Relaxed structures from a DFT study of Mn on Si's site at the 90° Shockley partial in Si (Fd-3m)

They can include metastable forms and reference structures, such as a clean host or a free molecule. Learned potentials proposed many of the starting structures, and made any amorphous part.

The defect in the dipole's cell (MnSi575, net moment 3 μB), relaxed in r2SCAN:
576
Lattice="18.8602 -18.9094 0.0129 21.0645 18.9094 -0.0214 0 0 15.3992" pbc="T T T"
Si 19.639 -16.149 0.027
Si 21.823 -15.337 0.032
Si 15.072 -12.996 0.024
Si 21.727 -12.973 0.036
Si 17.293 -12.2 0.03
Si 23.917 -12.154 0.016
Si 10.554 -9.865 0.025
Si 17.269 -9.835 0.034
Si 12.793 -9.054 0.011
Si 19.489 -9.031 0.004
Si 8.262 -5.883 0.013
Si 15.081 -5.902 0.013
Si 28.348 -5.929 0.016
Si 28.39 -3.584 0.026
Si 8.186 -3.51 0
Si 15.173 -3.532 0.004
Si 21.858 -3.532 -0.001
Si 3.68 -2.758 0.023
Si 17.738 -0.393 0.003
Si 1.082 0.397 0.035
Si 34.016 2.705 0.018
Si 7.338 2.792 0.003
Si 20.26 2.754 0.001
Si 13.743 2.894 0.015
Si 29.333 3.433 0.047
Si 22.511 3.548 0.002
Si 36.225 3.548 0.011
Si 15.953 3.605 0.004
Si 29.362 5.83 0.024
Si 16.014 5.94 0.007
Si 22.617 5.905 0.002
Si 31.609 6.643 0.005
Si 18.224 6.711 0.001
Si 24.862 6.679 0.007
Si 24.893 9.046 0.005
Si 18.246 9.057 0.003
Si 13.847 9.824 0.022
Si 20.454 9.849 -0.002
Si 27.128 9.828 0.018
Si 20.422 12.204 -0.003
Si 27.105 12.204 0.004
Si 16.021 12.939 -0.013
Si 22.631 12.994 -0.003
Si 22.537 15.353 -0.005
Si 18.105 16.133 -0.009
Si 3.347 -0.399 0.085
Si 7.63 0.429 0.073
Si 13.827 12.157 0.055
Si 30.602 -2.854 0.154
Si 13.35 0.611 0.261
Si 31.138 -0.611 0.66
Si 11.136 0.616 1.254
Si 33.34 -0.612 1.66
Si 11.723 -3.425 1.806
Si 10.577 2.867 1.759
Si 16.323 -16.148 1.949
Si 25.02 -12.957 1.924
Si 13.898 -12.258 1.948
Si 13.91 -9.863 1.946
Si 20.632 -9.785 1.908
Si 27.184 -9.818 1.904
Si 29.403 -9.096 1.924
Si 9.432 -9.041 1.948
Si 22.834 -9.019 1.915
Si 29.401 -6.776 1.929
Si 22.856 -6.67 1.915
Si 9.438 -6.637 1.933
Si 18.419 -5.87 1.908
Si 25.068 -5.896 1.913
Si 11.691 -5.825 1.872
Si 18.518 -3.514 1.918
Si 25.152 -3.545 1.92
Si 33.749 -2.901 1.927
Si 14.061 -2.703 1.908
Si 20.775 -2.737 1.919
Si 21.05 -0.388 1.904
Si 27.618 -0.423 1.881
Si 23.323 0.397 1.858
Si 37.709 0.401 1.918
Si 23.622 2.745 1.915
Si 4.072 2.762 1.94
Si 16.967 2.756 1.934
Si 32.732 3.384 1.934
Si 19.193 3.547 1.93
Si 25.917 3.493 1.914
Si 6.223 3.61 1.907
Si 12.711 3.729 1.92
Si 32.721 5.801 1.926
Si 19.296 5.902 1.927
Si 25.989 5.869 1.921
Si 12.733 6.037 1.929
Si 14.948 6.739 1.932
Si 21.521 6.698 1.927
Si 8.338 6.769 1.861
Si 28.268 9.029 1.941
Si 14.952 9.066 1.943
Si 21.554 9.058 1.926
Si 17.151 9.847 1.928
Si 23.78 9.846 1.927
Si 17.117 12.19 1.926
Si 23.756 12.21 1.925
Si 19.309 12.987 1.923
Si 25.98 13.008 1.929
Si 19.211 15.337 1.916
Si 21.397 16.142 1.918
Si 21.081 18.5 1.93
Si 18.525 -15.342 1.952
Si 18.419 -12.983 1.955
Si 20.614 -12.156 1.966
Si 16.167 -9.073 1.981
Si 16.186 -6.693 1.951
Si 31.593 -6.013 2.018
Si 4.834 -3.535 1.952
Si 27.367 -2.78 1.952
Si 7.058 -2.706 1.958
Si 14.531 -0.374 2.008
Si 4.477 0.415 2.005
Si 16.749 0.401 1.957
Si 30.385 2.647 2.032
Si 28.251 6.63 1.963
Si 31.576 -3.689 2.088
Si 6.791 -0.339 2.108
Si 29.813 0.34 2.322
Si 11.234 -0.342 3.462
Si 34.245 0.324 3.679
Si 9.466 3.683 3.694
Si 23.88 -9.847 3.848
Si 26.082 -9.067 3.836
Si 26.093 -6.739 3.843
Si 12.798 -6.634 3.828
Si 19.603 -6.622 3.779
Si 21.795 -5.841 3.834
Si 21.882 -3.501 3.839
Si 24.101 -2.729 3.841
Si 10.661 -2.649 3.754
Si 24.309 -0.383 3.819
Si 36.562 -0.421 3.786
Si 26.524 0.382 3.773
Si 33.973 2.686 3.833
Si 13.685 2.782 3.826
Si 22.525 3.542 3.842
Si 36.194 3.505 3.844
Si 22.628 5.905 3.846
Si 9.447 6.008 3.763
Si 24.876 6.684 3.844
Si 18.236 9.038 3.849
Si 24.91 9.06 3.847
Si 20.413 12.194 3.848
Si 27.148 12.252 3.849
Si 22.621 12.984 3.848
Si 22.519 15.34 3.843
Si 18.108 16.143 3.839
Si 19.644 -16.148 3.877
Si 21.828 -15.34 3.875
Si 15.038 -13.048 3.871
Si 21.726 -12.987 3.871
Si 17.255 -12.27 3.884
Si 23.919 -12.191 3.858
Si 10.55 -9.872 3.868
Si 17.226 -9.935 3.931
Si 12.78 -9.034 3.856
Mn 19.447 -9.015 3.87
Si 28.308 -6.04 3.85
Si 15.062 -5.875 3.864
Si 8.324 -5.804 3.867
Si 28.332 -3.732 3.86
Si 34.817 -3.614 3.88
Si 15.133 -3.496 3.868
Si 8.312 -3.389 3.856
Si 3.655 -2.768 3.867
Si 17.426 -2.745 3.859
Si 3.334 -0.407 3.874
Si 17.727 -0.394 3.918
Si 1.102 0.402 3.851
Si 13.432 0.424 3.899
Si 19.998 0.399 3.867
Si 26.991 2.706 3.876
Si 20.273 2.75 3.851
Si 7.292 2.893 3.857
Si 15.901 3.554 3.854
Si 29.357 5.823 3.918
Si 15.991 5.906 3.857
Si 31.609 6.634 3.86
Si 18.207 6.689 3.85
Si 11.64 6.772 3.85
Si 11.636 9.092 3.856
Si 13.854 9.815 3.876
Si 20.444 9.838 3.851
Si 27.15 9.859 3.857
Si 13.841 12.138 3.908
Si 16.019 12.954 3.861
Si 30.467 -2.872 4.024
Si 29.326 3.424 3.98
Si 7.702 0.603 4.124
Si 29.909 -0.621 4.529
Si 9.906 0.607 5.123
Si 27.695 -0.614 5.52
Si 10.443 2.851 5.627
Si 22.743 -9.059 5.749
Si 18.45 -5.939 5.74
Si 11.713 -3.436 5.739
Si 33.411 -0.437 5.717
Si 37.693 0.385 5.709
Si 8.352 6.749 5.712
Si 21.101 18.506 5.747
Si 16.291 -16.169 5.794
Si 18.5 -15.377 5.805
Si 18.399 -13.025 5.808
Si 25.017 -12.943 5.795
Si 13.932 -12.216 5.795
Si 20.611 -12.249 5.813
Si 20.542 -9.915 5.827
Si 13.892 -9.84 5.792
Si 27.189 -9.827 5.754
Si 16.123 -9.067 5.81
Si 29.396 -9.065 5.791
Si 9.43 -9.048 5.794
Si 16.195 -6.699 5.768
Si 22.808 -6.71 5.766
Si 29.396 -6.743 5.798
Si 9.436 -6.647 5.788
Si 31.601 -6.003 5.841
Si 25.023 -5.945 5.768
Si 11.685 -5.834 5.765
Si 4.819 -3.553 5.783
Si 18.542 -3.565 5.763
Si 25.09 -3.607 5.772
Si 27.3 -2.898 5.765
Si 33.704 -2.799 5.785
Si 7.028 -2.709 5.773
Si 14.022 -2.698 5.816
Si 20.787 -2.75 5.769
Si 21.065 -0.399 5.785
Si 4.317 0.407 5.825
Si 16.591 0.407 5.84
Si 23.305 0.407 5.768
Si 16.955 2.75 5.781
Si 4.076 2.771 5.787
Si 23.6 2.756 5.779
Si 19.189 3.54 5.773
Si 25.875 3.529 5.78
Si 32.854 3.501 5.791
Si 6.232 3.631 5.802
Si 12.657 3.583 5.753
Si 12.701 5.928 5.76
Si 19.294 5.899 5.774
Si 25.972 5.894 5.78
Si 32.777 5.874 5.783
Si 14.913 6.695 5.782
Si 21.523 6.689 5.772
Si 28.228 6.664 5.812
Si 14.935 9.034 5.797
Si 21.555 9.049 5.773
Si 28.258 9.05 5.79
Si 17.143 9.815 5.775
Si 23.781 9.833 5.773
Si 17.12 12.157 5.772
Si 23.751 12.198 5.77
Si 19.305 12.986 5.771
Si 25.973 12.992 5.772
Si 19.215 15.343 5.767
Si 21.404 16.143 5.769
Si 31.579 -3.681 5.896
Si 6.526 -0.375 5.885
Si 14.268 -0.336 5.944
Si 30.631 2.675 5.892
Si 31.228 0.367 6.177
Si 9.813 -0.374 7.309
Si 26.777 0.331 7.536
Si 10.41 -2.682 7.596
Si 24.454 -0.409 7.635
Si 34.515 0.367 7.604
Si 9.462 3.676 7.587
Si 9.438 5.999 7.639
Si 19.638 -16.161 7.729
Si 21.828 -15.366 7.732
Si 15.065 -13.004 7.725
Si 21.737 -13.014 7.735
Si 17.286 -12.212 7.731
Si 23.912 -12.159 7.707
Si 10.539 -9.867 7.727
Si 17.247 -9.847 7.734
Si 23.872 -9.816 7.686
Si 12.77 -9.055 7.714
Si 19.471 -9.061 7.731
Si 26.089 -9.038 7.672
Si 12.82 -6.67 7.675
Si 19.522 -6.7 7.693
Si 26.125 -6.698 7.692
Si 8.261 -5.884 7.712
Si 15.082 -5.905 7.696
Si 21.747 -5.902 7.697
Si 28.339 -5.933 7.717
Si 28.385 -3.587 7.727
Si 34.808 -3.637 7.685
Si 8.187 -3.511 7.7
Si 15.174 -3.537 7.699
Si 21.854 -3.542 7.7
Si 3.681 -2.759 7.723
Si 17.449 -2.766 7.69
Si 24.089 -2.752 7.694
Si 17.743 -0.411 7.703
Si 36.724 -0.417 7.668
Si 1.081 0.388 7.736
Si 19.979 0.4 7.689
Si 20.26 2.75 7.702
Si 27.024 2.692 7.667
Si 34.012 2.7 7.719
Si 7.337 2.791 7.702
Si 13.743 2.893 7.714
Si 29.331 3.43 7.748
Si 22.51 3.546 7.703
Si 36.221 3.541 7.712
Si 15.952 3.605 7.703
Si 29.359 5.827 7.725
Si 16.014 5.94 7.706
Si 22.617 5.904 7.703
Si 31.605 6.641 7.706
Si 11.643 6.739 7.68
Si 18.225 6.711 7.7
Si 24.862 6.679 7.707
Si 24.893 9.046 7.704
Si 11.64 9.061 7.686
Si 18.248 9.057 7.703
Si 13.846 9.824 7.722
Si 20.456 9.849 7.698
Si 27.128 9.828 7.717
Si 20.422 12.204 7.696
Si 27.104 12.204 7.704
Si 16.02 12.938 7.688
Si 22.632 12.994 7.696
Si 22.537 15.352 7.695
Si 18.104 16.129 7.691
Si 3.349 -0.401 7.785
Si 7.629 0.428 7.773
Si 13.826 12.157 7.755
Si 30.598 -2.856 7.856
Si 13.349 0.611 7.96
Si 31.135 -0.613 8.362
Si 11.135 0.616 8.953
Si 33.339 -0.609 9.363
Si 11.723 -3.426 9.505
Si 10.576 2.867 9.458
Si 16.322 -16.151 9.649
Si 25.017 -12.955 9.62
Si 13.893 -12.258 9.648
Si 20.625 -12.203 9.648
Si 13.886 -9.866 9.642
Si 20.593 -9.847 9.647
Si 27.175 -9.819 9.596
Si 29.397 -9.096 9.618
Si 22.798 -9.04 9.624
Si 29.4 -6.777 9.627
Si 16.169 -6.69 9.64
Si 22.833 -6.69 9.622
Si 9.438 -6.637 9.633
Si 18.416 -5.911 9.62
Si 25.049 -5.909 9.618
Si 11.692 -5.825 9.569
Si 25.141 -3.556 9.622
Si 18.521 -3.545 9.63
Si 33.749 -2.898 9.628
Si 20.771 -2.75 9.621
Si 14.062 -2.705 9.604
Si 21.048 -0.398 9.607
Si 27.612 -0.428 9.582
Si 23.319 0.391 9.559
Si 37.709 0.399 9.618
Si 23.62 2.741 9.616
Si 4.076 2.752 9.645
Si 16.967 2.754 9.63
Si 32.731 3.383 9.635
Si 19.193 3.548 9.629
Si 25.914 3.49 9.615
Si 6.223 3.61 9.605
Si 12.711 3.729 9.619
Si 32.717 5.798 9.627
Si 19.296 5.903 9.626
Si 25.987 5.867 9.622
Si 12.732 6.036 9.628
Si 14.947 6.739 9.631
Si 21.521 6.698 9.627
Si 8.337 6.768 9.559
Si 28.263 9.028 9.643
Si 14.953 9.066 9.641
Si 21.555 9.058 9.626
Si 17.152 9.847 9.627
Si 23.781 9.846 9.627
Si 17.118 12.189 9.626
Si 23.756 12.21 9.625
Si 19.31 12.986 9.622
Si 25.98 13.008 9.629
Si 19.211 15.336 9.616
Si 21.397 16.139 9.619
Si 21.08 18.497 9.632
Si 18.523 -15.35 9.653
Si 18.419 -12.994 9.651
Si 16.125 -9.067 9.657
Si 9.426 -9.042 9.652
Si 31.593 -6.013 9.718
Si 4.835 -3.535 9.652
Si 27.358 -2.786 9.653
Si 7.059 -2.708 9.658
Si 14.531 -0.376 9.706
Si 4.481 0.408 9.707
Si 16.749 0.398 9.652
Si 30.382 2.644 9.733
Si 28.249 6.628 9.664
Si 31.575 -3.689 9.788
Si 6.794 -0.341 9.809
Si 29.809 0.338 10.022
Si 11.234 -0.342 11.161
Si 34.252 0.335 11.379
Si 9.466 3.684 11.394
Si 23.887 -9.849 11.546
Si 26.087 -9.068 11.532
Si 19.522 -6.698 11.543
Si 26.094 -6.74 11.542
Si 12.795 -6.633 11.527
Si 28.309 -6.04 11.549
Si 21.747 -5.902 11.546
Si 21.85 -3.546 11.543
Si 24.077 -2.757 11.542
Si 10.662 -2.65 11.454
Si 24.296 -0.403 11.519
Si 36.565 -0.419 11.488
Si 26.513 0.37 11.473
Si 33.985 2.701 11.532
Si 13.684 2.781 11.525
Si 20.272 2.751 11.55
Si 22.523 3.542 11.541
Si 36.209 3.53 11.542
Si 22.628 5.905 11.546
Si 9.445 6.009 11.462
Si 18.206 6.689 11.549
Si 24.875 6.684 11.544
Si 11.639 6.772 11.549
Si 18.236 9.039 11.548
Si 24.909 9.06 11.548
Si 20.413 12.194 11.548
Si 27.148 12.252 11.549
Si 22.621 12.984 11.548
Si 22.519 15.34 11.544
Si 18.109 16.144 11.539
Si 19.646 -16.148 11.578
Si 21.83 -15.343 11.578
Si 15.062 -13.013 11.567
Si 21.731 -12.992 11.575
Si 17.286 -12.216 11.573
Si 23.922 -12.192 11.557
Si 10.546 -9.872 11.57
Si 17.26 -9.851 11.575
Si 19.482 -9.057 11.563
Si 12.774 -9.033 11.558
Si 15.058 -5.872 11.564
Si 8.326 -5.804 11.567
Si 28.332 -3.732 11.559
Si 34.818 -3.613 11.579
Si 15.13 -3.494 11.567
Si 8.313 -3.389 11.556
Si 3.655 -2.768 11.568
Si 17.423 -2.74 11.555
Si 3.335 -0.407 11.577
Si 17.724 -0.391 11.614
Si 1.103 0.402 11.551
Si 13.432 0.423 11.598
Si 19.996 0.399 11.565
Si 26.985 2.698 11.576
Si 7.292 2.895 11.557
Si 15.9 3.555 11.55
Si 29.355 5.82 11.619
Si 15.991 5.906 11.554
Si 31.606 6.633 11.561
Si 11.636 9.092 11.55
Si 13.855 9.815 11.572
Si 20.444 9.838 11.551
Si 27.149 9.86 11.56
Si 13.842 12.137 11.606
Si 16.02 12.955 11.56
Si 30.466 -2.871 11.723
Si 29.322 3.421 11.681
Si 7.702 0.604 11.824
Si 29.909 -0.619 12.229
Si 9.907 0.608 12.823
Si 27.696 -0.614 13.219
Si 10.444 2.852 13.327
Si 27.2 -9.827 13.449
Si 11.712 -3.435 13.439
Si 33.415 -0.431 13.415
Si 37.696 0.394 13.407
Si 8.353 6.749 13.413
Si 21.102 18.509 13.447
Si 16.299 -16.156 13.493
Si 18.507 -15.357 13.5
Si 18.411 -12.997 13.502
Si 25.017 -12.941 13.498
Si 13.94 -12.207 13.493
Si 20.618 -12.202 13.502
Si 13.917 -9.831 13.481
Si 20.589 -9.846 13.485
Si 22.796 -9.053 13.472
Si 29.404 -9.065 13.487
Si 9.432 -9.048 13.497
Si 16.153 -9.048 13.5
Si 16.185 -6.681 13.48
Si 22.82 -6.707 13.471
Si 29.401 -6.743 13.495
Si 9.437 -6.647 13.489
Si 31.605 -6.002 13.539
Si 18.427 -5.897 13.464
Si 25.031 -5.94 13.467
Si 11.686 -5.833 13.467
Si 4.82 -3.552 13.483
Si 25.092 -3.605 13.471
Si 18.534 -3.538 13.468
Si 27.302 -2.896 13.464
Si 33.706 -2.794 13.483
Si 7.028 -2.708 13.472
Si 14.021 -2.698 13.517
Si 20.785 -2.745 13.47
Si 21.066 -0.396 13.483
Si 4.317 0.411 13.528
Si 16.588 0.414 13.535
Si 23.305 0.407 13.467
Si 4.075 2.778 13.493
Si 16.953 2.755 13.478
Si 23.6 2.756 13.477
Si 19.189 3.542 13.471
Si 25.874 3.529 13.479
Si 32.858 3.506 13.49
Si 6.233 3.632 13.502
Si 12.657 3.583 13.452
Si 12.701 5.928 13.459
Si 19.294 5.901 13.473
Si 25.972 5.894 13.48
Si 32.784 5.88 13.48
Si 14.914 6.694 13.481
Si 21.522 6.69 13.471
Si 28.228 6.664 13.512
Si 14.934 9.034 13.495
Si 21.554 9.05 13.473
Si 28.259 9.05 13.492
Si 17.142 9.815 13.474
Si 23.78 9.834 13.474
Si 17.12 12.157 13.471
Si 23.752 12.199 13.47
Si 19.305 12.986 13.471
Si 25.973 12.993 13.473
Si 19.215 15.344 13.467
Si 21.403 16.146 13.469
Si 31.581 -3.679 13.594
Si 6.525 -0.372 13.585
Si 14.267 -0.335 13.644
Si 30.635 2.678 13.59
Si 31.23 0.37 13.875
Si 9.814 -0.373 15.009
Si 26.78 0.334 15.235
Si 10.41 -2.681 15.297
Si 24.457 -0.404 15.334
Si 34.518 0.37 15.303
Si 9.463 3.676 15.286
Si 9.439 5.999 15.34
Si 23.916 -9.812 15.391
Si 26.12 -9.033 15.374
Si 12.822 -6.668 15.379
Si 19.525 -6.672 15.392
Si 26.138 -6.693 15.389
Si 21.755 -5.89 15.396
Si 34.809 -3.636 15.383
Si 17.44 -2.738 15.386
Si 24.094 -2.746 15.393
Si 36.726 -0.412 15.366
Si 19.979 0.406 15.386
Si 27.026 2.695 15.365
Si 11.644 6.739 15.38
Si 11.641 9.062 15.387
